DFT-LDA run on RhCuAl₂ (Fm3̄m, #225), neutral vacant Rh site (Vac_Rh), 32-atom cell, μ_i = μ_i(pure element) (remark: doubtful: it includes the strain energy of another functional's geometry) finished: defect formation energy = 2.22 eV
HSE run on Pt₃Pd₂Zn₄ (P3̄m1, #164), (112̄0) face, d_slab = 4.3 Å finished: calculated bandgap energy = 0.00 eV
PET-OMAD-S (machine-learned potential) run on Mg₄Pt₃ (R3̄m, #166) (remark: without LO-TO splitting) finished: highest-frequency Γ mode without LO–TO splitting = 316 cm⁻¹
r²SCAN run on Pd₂FePt₃Co₂Ni₂ (I4mm, #107) (remark: doubtful: it includes the strain energy of another functional's geometry) finished: energy relative to the composition-weighted average of PdFe₂CoNi and PdPt₂CoNi in their P4mm forms = 14.27 meV/atom